Computed values

[DFT-PBEsol] hydroxylated (101) face of α-cristobalite SiO2 with 4.9 OH nm⁻² present as single silanols, band of the bend of OH bonded to Si (mixed with the Si-O stretch of OH bonded to Si; the higher in wavenumber of 2 such; one mode per cell) at the reacting site before the step O-SiH2I* + H2O → O-SiH2(OH)* + HI (earlier: SiH2I2 binds at O-H and loses I as HI), 1.6 nm² surface cell (remark: not checked against measurements): surface-normal component of the infrared intensity per cell = 100 km/mol
[rev-vdW-DF2] otherwise H-terminated Si(111), band of the symmetric Si-H stretch of SiH2 bonded to Cl and Si (one mode per cell) at the reacting site after the step SiH2Cl2(g) → SiH2Cl* + Cl* (at two neighbouring top atoms (bare Si and bare Si)), 1.2 nm² surface cell (remark: not checked against measurements; the product may have lower forms): surface-normal component of the infrared intensity per cell = 5.3 km/mol
[rev-vdW-DF2] clean Mo(110), band of the bend of CH bonded to two C and Mo (the lower in wavenumber of 2 such; one mode per cell) at the reacting site after the step RuCp2 → Ru(C5H5)* + C5H5*, 1.1 nm² surface cell (remark: not checked against measurements; the product may have lower forms): surface-normal component of the infrared intensity per cell = 2.0 km/mol
[DFT-PBEsol] β-Si3N4(0001) with 6.0 NH2/nm² and 6.0 NH/nm², band of the antisymmetric N-H stretch of weakly hydrogen-bonded NH2 bonded to Si (5 modes per cell) at the reacting site before the step N-MoF5* + NH3 → N-MoF4(NH2)* + HF (earlier: MoF6 binds at N-H and loses F as HF; one surface proton had also moved), 1.5 nm² surface cell (remark: not checked against measurements): surface-normal component of the infrared intensity per cell = 34 km/mol
[rev-vdW-DF2] OH-covered monoclinic HfO2(-111) (2.3 terminal OH nm⁻², 2.3 bridging OH nm⁻²), band of the antisymmetric deformation of CH3 bonded to C (4 modes per cell) at the reacting site after the step O-H* + AlEt3 → O-AlEt2* + C2H6, 1.3 nm² surface cell (remark: not checked against measurements; the product may have lower forms): surface-normal component of the infrared intensity per cell = 5.0 km/mol